{"compound": "gas-phase protolysis Mo(N(CH3)2)4 + (CH3)3CNH2 → Mo((CH3)3CNH)(N(CH3)2)3 + HN(CH3)2", "method": "transition-state theory with Eckart tunneling on PW6B95-D3(BJ)//ωB97X-D3(BJ)", "remark": "the same calculation in ωB97M-V missed its lab check on rates; part of the path wasn't followed, so the barrier may be higher", "log10 of the high-pressure-limit rate constant (cm³ molecule⁻¹ s⁻¹) at 100 °C": -26.9, "log10 of the high-pressure-limit rate constant (cm³ molecule⁻¹ s⁻¹) at 200 °C": -24.6, "log10 of the high-pressure-limit rate constant (cm³ molecule⁻¹ s⁻¹) at 300 °C": -23.0, "log10 of the high-pressure-limit rate constant (cm³ molecule⁻¹ s⁻¹) at 400 °C": -21.8}
{"compound": "Cu substituting for Co at the coincidence interface of Si-terminated CoSi2(111) with N-terminated wurtzite AlN(000-1)", "system": "on the most loosely packed Co site, 1.10 nm²/solute, 9:13 matched surface cells, rotated 13.9°, AlN strained by 0.7%/0.7%", "method": "r2SCAN meta-GGA", "remark": "not checked against measurements; an idealized interface, with no sites tried inside the AlN", "segregation energy relative to a substitutional site in bulk CoSi2 (negative = favorable segregation) [eV]": -0.09}
{"compound": "bare monoclinic ZrO2(001)", "system": "ordered monolayer of the phosphonic acid C4H11O3P (R-PO(OH)2 → RPO3H* + H*, R = butyl, H* on a surface anion), 2.48 molecules per nm², 2 per cell", "method": "optB88-vdW on rev-vdW-DF2 geometries", "remark": "not checked against measurements; the surface may rebuild to a lower form; protons moved, so the layer isn't quite the equation's product; includes a rearrangement of the surface", "energy change per molecule on reaction of the gas with the uncoated surface (negative if energy is released) [eV]": -4.04}
{"compound": "2H-AlN", "system": "aluminum-site yttrium (YAl), N↑ − N↓ equivalent to 1 μB at q = +1 and 0 μB at q = 0", "method": "HSE06 hybrid DFT", "remark": "from an extrapolated curve; such values missed their lab check", "Franck–Condon energy EFC in final charge state +1, from the ground-state geometry of initial charge state 0 [eV]": 0.64, "Huang–Rhys factor S for relaxation in charge state +1 from the geometry of charge state 0": 14}
{"compound": "excess In atom in non-crystalline TiO2", "system": "defect charge +3, EF at mid-gap, mean over cells (lowest-energy site in each)", "method": "DD-PBE0 on r2SCAN geometries", "remark": "not checked against measurements; a learned potential made the glass", "E_sol vs. isolated In atom [eV]": -5.41}
{"compound": "amorphous InGaZnO4 with 6.9 OH groups/nm²", "system": "surface Ga atom (bonded to 3 O, and to N of the adsorbate; 1.0 Å below the adsorbate-free surface's top heavy atom) beside reacted Zr(NEtMe)4 (turned into C12H33N4Zr (with H from the slab, on Ga and O)), surface coverage 0.43 nm⁻²", "method": "PBEsol ΔSCF on r2SCAN+rVV10 geometries", "remark": "its lab check passed, but had no case like this; one small patch, and a learned potential made the glass; the surface is metastable, as it has a lower form; other products may be lower", "Ga 2p3/2 core-level shift with respect to the substrate line [eV]": 0.12}
{"compound": "clean Si(111) 2×2, adatom/rest-atom reconstructed", "system": "Al atom (in CH3AlCl; bonded to C and Cl, and to 2 Si of the surface) of reacted AlMe2Cl (split into CH3AlCl (on Si) and CH3 (on Si)), surface coverage 0.65 nm⁻²", "method": "HSE06 ΔSCF on r2SCAN+rVV10 geometries", "remark": "its lab check passed, but had no case like this; the real surface's full reconstruction is left out; its calibration, in a metal, may not carry over; other products may be lower", "EB(Al 2p3/2) (adsorbate-free surface E_vac = 0, calibrated to one experimental line) [eV]": 78.17}
{"compound": "polar orthorhombic HfO2", "space_group": "Pca21", "system": "vacancy-hydrogen pair (V_{Hf}–H_{i}), charge -1, C1 symmetry, local vibrational mode: the 3rd highest of 3, mainly a stretch of O-O", "method": "r2SCAN meta-GGA", "kinetic energy distribution (KED) fraction for the O atom in the defect": 0.53, "modal KE fraction (O neighbor, 1.49 Å from defect O)": 0.46}